Calculated properties

| Crystal | System | Functional | Remark | Energy above the polar Pca2_1 film [meV per formula unit] |
|---|---|---|---|---|
| tetragonal (P42/nmc) Hf0.5Zr0.5O2 with Ge on 6.25% of the cation sites | clamped to the polar phase's (001) plane at +1% biaxial strain, in its own lowest orientation, one quasi-random Hf15Zr15Ge2O64 cell | DFT (LDA) | the same calculation in r2SCAN+rVV10 missed its lab check; the tetragonal cell is distorted, and is tetragonal only on average | 0.6 |